Simulation summary

clean tungsten (110) surface, SiH2I2 adsorbed on a full inhibitor layer of butanethiol (bound by BuSH → C4H9* + S* + ½ H2; 2.7 per nm²), less one molecule per cell,, 1.48 nm² cell by r²SCAN+rVV10 → shortest adsorbate–surface I–W distance (I of the adsorbate, W of the surface) 2.80 Å, shortest adsorbate–surface Si–W distance (Si of the adsorbate, W of the surface) 2.47 Å, height of the precursor Si atom above the topmost heavy atom of the undisturbed layer -2.4 Å, Q$_{Bader}$(adsorbate) -0.96 e